Calculations on Hf substituting for La in rock-salt LaSb [Fm-3m] (1 in 16) with MACE-MPA-0 (machine-learned potential) yield a substitution energy of 2.1 eV.
Calculations on antimony replacing germanium (site 2 of 2) in Si$_4$CGe$_3$ [#38] (substituted fraction x = 1/12) with PBEsol yield a substitution energy of 0.7 eV.
With MACE-MPA-0+D3(BJ) (machine-learned potential), we obtain for Bi substituting for Se in beta-InSe [P63/mmc] (1 in 16) a substitution energy of 1.7 eV.
Calculations on In substituting for Mg in MgO [Fm-3m] (1 in 16) with SevenNet-0 (machine-learned potential) yield a substitution energy of 4.9 eV.
Calculations on nitrogen replacing oxygen (next to 2 Zr) in Pb$_2$ZrTiO$_6$ [#6] (substituted fraction x = 1/18) with PBE yield a substitution energy of 5.1 eV.
Calculations on bromine replacing tellurium in Mg$_3$Cu$_2$As$_2$Te [#123] (substituted fraction x = 1/4) with PBE (remark: doubtful: it includes the strain energy of another functional's geometry) yield a substitution energy of -0.6 eV.
Calculations on O substituting for N (site 3 of 4) in ScInN2 [P2/m] (1 in 12) with PBEsol yield a substitution energy of -2.0 eV.
Calculations on lanthanum replacing hafnium in MgHfTiO$_5$ [#12] (substituted fraction x = 1/6) with PET-OMat-S (machine-learned potential) yield a substitution energy of 3.1 eV.
Calculations on germanium replacing phosphorus (next to 2 Cd and 2 Ta) in Cd$_2$GaTaP$_4$ [#25] (substituted fraction x = 1/16) with PBE (remark: doubtful: it includes the strain energy of another functional's geometry) yield a substitution energy of 1.8 eV.
Calculations on silver replacing iridium (site 2 of 2) in VIr$_3$ [#139] (substituted fraction x = 1/24) with r2SCAN yield a substitution energy of 1.6 eV.
With PBEsol, we obtain for antimony replacing sulfur (3-fold site) in Mo$_4$AlS$_8$ [#119] (substituted fraction x = 1/16) a substitution energy of 2.4 eV.
With r2SCAN, we obtain for tin replacing tantalum in Ta$_2$Si [#140] (substituted fraction x = 1/16) a substitution energy of 2.7 eV.